{"compound": "In₃Al₄P₄Sb₃", "space_group": "#160", "method": "PET-OMat-S (machine-learned potential)", "elastic stiffness constant C44 [GPa]": 17.35, "Voigt-Reuss-Hill Poisson ratio ν_VRH": 0.322, "calculated Vickers hardness (empirical relation) [GPa]": 3.144, "longitudinal sound speed in the polycrystalline material [km/s]": 4.356, "polycrystalline shear wave velocity [km/s]": 2.231, "Θ_D (elastic) [K]": 248.9}
{"compound": "Ga6P4AsSb", "space_group": "P3m1", "method": "GFN1-xTB (tight binding)", "elastic stiffness constant C44 [GPa]": 11.56, "Voigt-Reuss-Hill Poisson ratio ν_VRH": 0.351, "calculated Vickers hardness (empirical relation) [GPa]": 3.192, "longitudinal sound speed in the polycrystalline material [km/s]": 4.621, "polycrystalline shear wave velocity [km/s]": 2.214, "Θ_D (elastic) [K]": 258.0}
{"compound": "AgSn₃", "space_group": "#123", "method": "r2SCAN", "elastic stiffness constant C44 [GPa]": 1.83, "direction-averaged Drude plasma frequency [eV]": 8.798, "intraband plasma frequency ω_p (E ∥ ab) [eV]": 8.905, "ħω_p,c [eV]": 8.580, "direction-averaged ρλ [10⁻¹⁶ Ω m²]": 8.425, "bulk resistivity × MFP, basal plane [10⁻¹⁶ Ω m²]": 8.553}
{"compound": "Rb₂AuCuTe₂", "space_group": "#187", "method": "PBEsol", "elastic stiffness constant C44 [GPa]": 12.29, "Voigt-Reuss-Hill Poisson ratio ν_VRH": 0.287, "longitudinal sound speed in the polycrystalline material [km/s]": 2.964, "polycrystalline shear wave velocity [km/s]": 1.619, "Θ_D (elastic) [K]": 169.7}
{"compound": "RhCuAl₂", "space_group": "#186", "method": "MACE-MPA-0 (machine-learned potential)", "elastic stiffness constant C44 [GPa]": 38.60, "Voigt-Reuss-Hill Poisson ratio ν_VRH": 0.321, "longitudinal sound speed in the polycrystalline material [km/s]": 5.873, "polycrystalline shear wave velocity [km/s]": 3.015, "Θ_D (elastic) [K]": 411.8}
{"compound": "FeCo₄Zn₃", "space_group": "#123", "method": "r2SCAN", "remark": "doubtful", "elastic stiffness constant C44 [GPa]": 128.7, "Voigt-Reuss-Hill Poisson ratio ν_VRH": 0.329, "longitudinal sound speed in the polycrystalline material [km/s]": 5.180, "polycrystalline shear wave velocity [km/s]": 2.615, "Θ_D (elastic) [K]": 384.4}
{"compound": "Hg4S3Te", "space_group": "P3m1", "method": "PET-OMAD-S (machine-learned potential)", "elastic stiffness constant C44 [GPa]": 10.42, "Voigt-Reuss-Hill Poisson ratio ν_VRH": 0.388, "longitudinal sound speed in the polycrystalline material [km/s]": 2.962, "polycrystalline shear wave velocity [km/s]": 1.269, "Θ_D (elastic) [K]": 141.6}
{"compound": "Au₂CdSiTe₄", "space_group": "#121", "method": "PBEsol", "elastic stiffness constant C44 [GPa]": 23.70, "Voigt-Reuss-Hill Poisson ratio ν_VRH": 0.364, "longitudinal sound speed in the polycrystalline material [km/s]": 3.265, "polycrystalline shear wave velocity [km/s]": 1.509, "Θ_D (elastic) [K]": 162.5}
{"compound": "Rb₂MoH₄Br₂", "space_group": "#139", "method": "PBEsol", "elastic stiffness constant C44 [GPa]": 0.27}
{"compound": "Ni7Al", "space_group": "I4/mmm", "method": "EAM (force field)", "elastic stiffness constant C44 [GPa]": 126.2, "Voigt-Reuss-Hill Poisson ratio ν_VRH": 0.317, "longitudinal sound speed in the polycrystalline material [km/s]": 5.759, "polycrystalline shear wave velocity [km/s]": 2.979, "Θ_D (elastic) [K]": 447.1}
{"compound": "Zn3SeTe2", "space_group": "P63mc", "method": "PET-MAD-S 1.6 (machine-learned potential)", "elastic stiffness constant C44 [GPa]": 21.64, "Voigt-Reuss-Hill Poisson ratio ν_VRH": 0.283, "longitudinal sound speed in the polycrystalline material [km/s]": 3.918, "polycrystalline shear wave velocity [km/s]": 2.155, "Θ_D (elastic) [K]": 239.6}
{"compound": "Ga₂SbBi", "space_group": "#122", "method": "PBEsol", "elastic stiffness constant C44 [GPa]": 32.02, "Voigt-Reuss-Hill Poisson ratio ν_VRH": 0.270, "longitudinal sound speed in the polycrystalline material [km/s]": 3.510, "polycrystalline shear wave velocity [km/s]": 1.971, "Θ_D (elastic) [K]": 210.0}